Simulation summary

| Compound | Symmetry | System | Theory | Minimum optical phonon frequency ω_min at the Γ point (imaginary modes negative) [cm^-1] |
|---|---|---|---|---|
| hexagonal LiO | P63/mmc | +3% biaxial strain in the (11-20) plane | DFT-PBEsol | 97.19 |